Simulation summary

We ran PBEsol on r2SCAN+rVV10 geometries on perovskite BaTiO3 with 1 Zn for Ti and 2 Ta for Ti in 8 formula units (lowest arrangement found, stress-free, space group Cm, pseudocubic axes a ≤ b ≤ c) (remark: not checked against measurements) and found that its mean Born effective charge of Ta along a is 7.76 e, its mean Born effective charge of Ta along b is 6.99 e, its mean Born effective charge of Ta along c is 6.99 e, its mean Born effective charge of Ti along a is 5.98 e, its mean Born effective charge of Ti along b is 6.04 e and its mean Born effective charge of Ti along c is 6.04 e.